Calculated properties

WC gives Al4V4Nb3Ta (space group Pmm2, No. 25) (biaxial ε∥ = +0.5%, (001) plane) a calculated bandgap energy of 0.00 eV.
DD-RSH-CAM predicts that ZrRb2Cl2Br4 (space group C2/m, No. 12) (under uniaxial strain of -1% in the [010] direction) has a calculated minimum direct band gap of 5.631 eV.
vdW-DF-cx gives CoPtSi (space group P4/nmm, No. 129) (remark: doubtful: it includes the strain energy of another functional's geometry) a heat of formation of -0.57 eV atom⁻¹.
HSE06 predicts that LiHSe (space group Cc) has a calculated minimum direct band gap of 3.839 eV.